Simulation summary

r2SCAN meta-GGA predicts that an O atom (bonded to 1 In and 2 Ga; 3.60 Å from the defect) at two interstitial H from a split H2 (charge 0; as one H on metal and a hydroxyl; the metals nearest to either H are Zn at 1.6 Å, Ga at 2.5 Å, Zn at 2.5 Å, Ga at 3.2 Å and In at 3.7 Å) in low-density a-InGaZnO4 (ρ = 4.75 g/cm³) (remark: not checked against measurements; a learned potential made the glass; with the core hole its sign may differ) has an initial-state O 1s binding-energy shift (relative to its element's mean in the defect-free film) of 0.48 eV and an initial-state O 1s binding-energy shift (relative to the same atom without the defect) of -0.08 eV.